- zinc-blende GaAs in F-43m, As on Ga's site, charge +1, spin 1/2, about Td symmetry, nucleus: Ga with 4 As at 2.44 to 2.47 Å, 2.47 Å from the atom with the most spin, mean of 12 alike: hybrid DFT (HSE06) (remark: the isotropic part lacks core polarization) ⁶⁹Ga principal hyperfine coupling constant (smallest in magnitude) -11.1 MHz, intermediate-magnitude principal value of the ⁶⁹Ga hyperfine tensor -12.8 MHz, gallium-69 hyperfine parameter along the principal axis of strongest coupling -13.4 MHz
- beta-gallium sesquioxide in C2/m, substitutional nitrogen impurity at the oxygen site adjacent to an oxygen-site vacancy, charge +2, spin 1/2, on the O site with 4 Ga at a mean 2.01 Å and the O site with 3 Ga at a mean 1.87 Å, about C1 symmetry, nucleus: Ga with 3 O at 1.83 to 1.87 Å and 1 N at 1.90 Å, 1.9 Å from the atom with the most spin: hybrid DFT (HSE06) (remark: the isotropic part lacks core polarization) ⁶⁹Ga principal hyperfine coupling constant (smallest in magnitude) -112 MHz, intermediate-magnitude principal value of the ⁶⁹Ga hyperfine tensor -119 MHz, gallium-69 hyperfine parameter along the principal axis of strongest coupling -122 MHz
- wurtzite gallium mononitride, titanium interstitial, charge +2, spin 1, about C3v symmetry, nucleus: Ga with 4 N at 1.93 to 2.00 Å, 3.94 Å from the atom with the most spin, mean of 3 alike: hybrid DFT (HSE06) (remark: the isotropic part lacks core polarization) ⁶⁹Ga principal hyperfine coupling constant (smallest in magnitude) -1.90 MHz, intermediate-magnitude principal value of the ⁶⁹Ga hyperfine tensor -1.94 MHz, gallium-69 hyperfine parameter along the principal axis of strongest coupling -2.69 MHz
- indium gallium zinc oxide (InGaZnO4) in P2/m, substitutional nitrogen impurity at the oxygen site adjacent to antisite zinc on the gallium sublattice, Ga and Zn ordered in rows, charge +1, spin 1/2, on the O site with 2 Ga and 2 Zn at a mean 1.99 Å, about Cs symmetry, nucleus: Ga with 3 O at 1.84 Å and 1 N at 1.88 Å, 1.88 Å from the atom with the most spin: hybrid DFT (HSE06) (remark: this charge is never the stable one; the isotropic part lacks core polarization) ⁶⁹Ga principal hyperfine coupling constant (smallest in magnitude) -70.6 MHz, intermediate-magnitude principal value of the ⁶⁹Ga hyperfine tensor -76.4 MHz, gallium-69 hyperfine parameter along the principal axis of strongest coupling -77.8 MHz